monoclinic potassium lutetium double tungstate by r2SCAN → valence-band separation Ev1 − Ev2 0.01 eV
BaCaPCl in #160 by r²SCAN+rVV10 → mean Bader effective charge QB of Ba 1.36 e, mean Bader effective charge QB of Ca 1.48 e, mean Bader effective charge QB of P -1.95 e, mean Bader effective charge QB of Cl -0.89 e